Computed values

Crystal, Symmetry, System, Functional, Remark, Highest zone-center phonon [cm⁻¹]
Hg₆SeTe₅, "Pmm2, no. 25", -, DFT-PBEsol, without LO-TO splitting, 159
MgIn₂Se₄ (magnesium indium selenide), "I-42m, no. 121", +0.8% isotropic strain within the (110) plane, DFT-r2SCAN, without LO-TO splitting, 278
Ru₂Si, "Fm-3m, no. 225", -, DFT-PBEsol, without LO-TO splitting, 406
ThSi2-type yttrium disilicide, -, "ε_biax = +3% in the (110) plane, all other strains zero", DFT-HSE06, without LO-TO splitting, 394
ordered Sn₀.₇₅Ge₀.₂₅S₀.₅Se₁.₅, "P3m1, no. 156", -, rVV10, without LO-TO splitting, 296
CoNi2Ga3, P4/mmm, at 8 GPa, SevenNet-0 (machine-learned potential), without LO-TO splitting, 244
YCu₂GeAs, "I4mm, no. 107", at the lattice parameters of YRu₂GeAs, MACE-MPA-0 (machine-learned potential), without LO-TO splitting, 237
P3Cl, Cmc21, -, r2SCAN+D3(BJ), without LO-TO splitting, 486